First-principles data

compound; space group; system; functional; result
Fe2CoGaC; P2/m; Zn substituting for Ga, 1 in 6; optPBE-vdW; "density of states within about 0.4 eV of the Fermi level 1.000 states/eV per atom; spin polarisation near the Fermi level -34.37 %; net spin moment of the cell 13.81 μB; largest spin moment on one atom 1.252 μB"
RuRh6Pd; P4/mmm; neutral Rh-on-Pd antisite, 32-atom cell; LDA; density of states within about 0.4 eV of the Fermi level 1.261 states/eV per atom